Calculated properties

Compound	Symmetry	Method	Result
Cu2MnAlTe4	I-42m	DFT-HSE06	calculated band-gap energy 0.00 eV
Ag$_2$GeHgSe$_3$Te	Cm	DFT-HSE06	calculated band-gap energy 0.39 eV
MgPd$_2$Y$_6$	Immm	DFT-r2SCAN	D(E$_F$) 0.93 per eV per atom
BNdPt$_2$	P6$_2$22	DFT-r2SCAN	hyperbolic window width 0.00 eV; absorptive part ε$_2$ of the interband dielectric function averaged from 800 to 2500 nm 34